Computed values

Formula, Symmetry, System, Functional, Remark, "Change in relaxed cleavage energy per ruthenium atom (energy of segregation from the crystal to the cleaved surface, negative means embrittlement) [eV]", Relative change in relaxed work of separation with respect to the pure crystal [%]
Pt, "Fm-3m, no. 225", "(111) cleavage through a layer of substitutional Ru on Pt sites, Ru areal density 3.72 nm⁻², i.e. 1 per 4 in-plane primitive cells, uncharged cell, interlayer spacing 2.27 Å at the cut", r²SCAN+rVV10 on r²SCAN geometries, the same calculation in r2SCAN missed its lab check, 0.50, 7.0
Cu, "Fm-3m, no. 225", "(111) cleavage through a layer of substitutional Ru on Cu sites, Ru areal density 4.52 nm⁻², i.e. 1 per 4 in-plane primitive cells, uncharged cell, interlayer spacing 2.06 Å at the cut", r²SCAN+rVV10 on r²SCAN geometries, the same calculation in r2SCAN missed its lab check, 0.37, 7.3